Compound, Space group, Theory, Result
PdTiO2, Pm, r2SCAN+U, atomic volume 12 Å^3/atom
CuWO3, P-4, r2SCAN, formation enthalpy -1.8 eV/atom